## gas-phase reaction CrCp2 + NH3 → CrCp(NH2) + CpH
CCSD(T)//PBE0-D3(BJ) results
remark: not checked against measurements; a ground state's spin is unsure; the program warned about an electronic state
reaction enthalpy at 298 K: 145.5 kJ/mol

## the gas-phase protolysis GeH3I + HI → GeH2I2 + H2
CCSD(T)//ωB97X-D3(BJ) results
reaction enthalpy at 298 K: -62.9 kJ/mol